DFT results

## HgAs2O6 (space group P-31m, trigonal)
DFT (PBE) results
ΔHf: -1.0 eV/atom

## ZrNi4Zn (space group F-43m), neutral Ni vacancy, 24-atom cell
DFT (PBEsol) results
mean density of states in a window of roughly ±0.4 eV centred on EF: 0.701 states/eV per atom